MnRh2O4 in Fd-3m, cubic, neutral Rh-site vacancy, 28-atom simulation cell, with respect to the elemental phases
functional: DFT-PBE
remark: doubtful: it includes the strain energy of another functional's geometry
defect formation enthalpy ΔH_f: 0.08 eV

HfZrTiN3(010) surface in Imm2, orthorhombic, d_slab = 6.7 Å
functional: DFT-r2SCAN
density of states within about 0.2 eV of the Fermi energy: 0.336 states/eV per atom

SrAl4, (100) film, about 11 Å thick
functional: DFT-PBEsol
density of states within about 0.2 eV of the Fermi energy: 0.390 states/eV per atom

IrPt in R-3m, rhombohedral
functional: DFT (LDA)
length of lattice vector a: 2.741 Å
c lattice constant: 13.28 Å

Ni2InBi in Pmn21, (100) surface, 6.1 Å film
functional: vdW-DF-cx
density of states within about 0.2 eV of the Fermi energy: 0.776 states/eV per atom

Sc2In(11-20) surface in P63/mmc, hexagonal, d_slab = 5.1 Å
functional: DFT-PBEsol
density of states within about 0.2 eV of the Fermi energy: 1.928 states/eV per atom

TiTaSi2 in Immm, orthorhombic
functional: DFT-PBE
enthalpy of formation: -0.40 eV/atom

Na2CoSnO4(010) surface in C2/m, monoclinic, d_slab = 4.7 Å
functional: DFT-PBE
surface formation energy: 0.93 J/m2

tetragonal zircon BiVO4 in I41/amd, (110) surface, 5.2 Å film
functional: PBE+U
E_vac − E_CBM: 4.33 eV

SiSn in Imm2, (100) surface, 8.4 Å film, hydrogen-capped
functional: DFT-HSE06
ionization potential: 4.92 eV

H16AsP3F4 in Cm
functional: PBE+D3(BJ)
density: 0.769 g/cc
average nearest-neighbor distance ⟨d_NN⟩: 1.290 Å
length of lattice vector a: 21.50 Å
b-axis length: 5.832 Å
c lattice constant: 10.13 Å
interaxial angle β in the conventional cell: 117.9 degrees

CuAl7 in P2/m, monoclinic, neutral interstitial C atom, Al-rich limit, 32-atom supercell
functional: DFT-PBEsol
defect formation enthalpy ΔH_f: 1.42 eV

Na5Li3O4 in P-43m, cubic
functional: DFT-PBEsol
mean atomic volume: 12.2 Å3/atom

Cd8Zn3HgS2Se10 in P1, Sb substituting for Se (site 4 of 10), 1 in 10
functional: DFT-PBE
length of lattice vector a: 8.210 Å
b-axis length: 8.448 Å
c lattice constant: 11.21 Å
avg. dopant–NN distance (4 neighbors): 2.701 Å
change in cell volume per atom: 1.651 %

In3GaTeSe3 in P3m1, trigonal, Al incorporated on the Ga sublattice, on 1 of 4 sublattice sites
functional: PBE+D3(BJ)
length of lattice vector a: 4.033 Å
c lattice constant: 16.57 Å
avg. dopant–NN distance (4 neighbors): 2.541 Å
change in cell volume per atom: -0.055 %

SbSeBr in Pnma, orthorhombic
functional: HSE06@PBE
calculated max. energy gap near E_F: 1.910 eV
calculated highest occupied to lowest unoccupied eigenvalue gap: 1.910 eV
measured: band gap 1.84 eV (SbSI type)

WMoO4 in Cm, monoclinic
functional: DFT (LDA)
remark: doubtful
CBM effective mass: 0.64 m_e

NbH(001) surface in I4/mmm, tetragonal, d_slab = 11.8 Å
functional: DFT-PBE
density of states within about 0.2 eV of the Fermi energy: 0.853 states/eV per atom

Pt2Au in C2/c, monoclinic
functional: DFT-r2SCAN
calculated energy band gap: 0.00 eV

Cd3Zn2S4Se in Cm, monoclinic, neutral S-site vacancy (site 3 of 4), 30-atom simulation cell, with respect to the elemental phases
functional: DFT-PBE
defect formation enthalpy ΔH_f: 3.12 eV

WO2Br2 in Pmma, orthorhombic, sheet, 1 ML
functional: rev-vdW-DF2
energy of cleavage: 0.11 J/m2

In2AlN3 in P3m1, trigonal, Pb incorporated on the Al sublattice (site 2 of 2), on 1 of 6 sublattice sites
functional: DFT-PBEsol
length of lattice vector a: 3.436 Å
c lattice constant: 16.65 Å
avg. dopant–NN distance (4 neighbors): 2.365 Å
change in cell volume per atom: 2.963 %

Cs4BiNbBr12 in R-3m
functional: DFT-PBE
enthalpy of formation: -1.41 eV/atom

Sb2SeTe2 in R-3m, rhombohedral, sheet, 3-layer stack
functional: PBE+D3(BJ)
remark: doubtful
E_vac − E_CBM: 4.16 eV

InAs, (110) film, thickness ≈ 9 Å
functional: r2SCAN+D4
E_vac − E_CBM: 3.95 eV

In, (100) film, thickness ≈ 8 Å
functional: DFT-PBE
work function Φ: 3.88 eV

InSb7 in Im-3m, cubic
functional: DFT-r2SCAN
density of states within about 0.4 eV of the Fermi energy: 0.561 states/eV per atom

CsAlBr4 in Pnma, orthorhombic, neutral Br-site vacancy (site 2 of 3), 24-site supercell
functional: DFT-PBE
total magnetization of the cell: 1 μ_B
maximum local spin moment: 0.219 μ_B

NbWCN(11-20) surface in P3m1, trigonal, d_slab = 5.8 Å
functional: DFT-r2SCAN
work function Φ: 4.34 eV

CrCS(100) surface in Pmn21, orthorhombic, d_slab = 7.2 Å
functional: DFT-PBEsol
remark: doubtful
average nearest-neighbor distance ⟨d_NN⟩: 1.781 Å
height difference between the highest and lowest nuclei in the film: 7.170 Å
smallest interatomic separation: 1.704 Å

Mg2SnSiN4 in Pc
functional: DFT-PBEsol
CBM effective mass: 0.27 m_e

Ga4AlP4N in Cm
functional: DFT-PBE
average nearest-neighbor distance around P (CN = 4): 2.365 Å
average nearest-neighbor distance around N (CN = 4): 2.080 Å